Computed values

reactant complex of the gas-phase abstraction Ru(CH3)Cp(CO)2 + NH2 → Ru(CH2)Cp(CO)2 + NH3, multiplicity: doublet; PBE0-D3(BJ)//ωB97X-D3(BJ) (remark: not checked against measurements); H_rel (298 K, separated reactants as zero) -10.5 kJ/mol
4H-carborundum, F-B pair (F(i)–B(C)), 4H polytype, charge +2, Cs symmetry, atom: the defect's B, with 1 F and 2 Si as neighbours; r²SCAN; largest principal self-force constant with all other atoms frozen 34.0 eV/Å²; on-site force constant along the intermediate principal axis (all other atoms fixed) 32.1 eV/Å²; smallest eigenvalue of the on-site force-constant matrix with all other atoms held fixed 6.22 eV/Å²